Computed values

* beta-Si3N4, defect pair of a N monovacancy and the H interstitial (V_N–H_i), charge +2, on the N site with 3 Si at 1.73 Å, atom: N with 3 Si at 1.66 to 1.77 Å, 2.8 Å from the defect: r²SCAN ΔSCF (remark: such values missed their lab check) ΔEB(N 1s) relative to the same site in the perfect lattice 1.72 eV, N 1s core-level shift with respect to the site-averaged pristine bulk value 1.82 eV, N 1s initial-state CLS vs. the equivalent site in defect-free bulk 1.84 eV, final-state contribution to the N 1s core-level shift relative to the same site in the perfect crystal -0.12 eV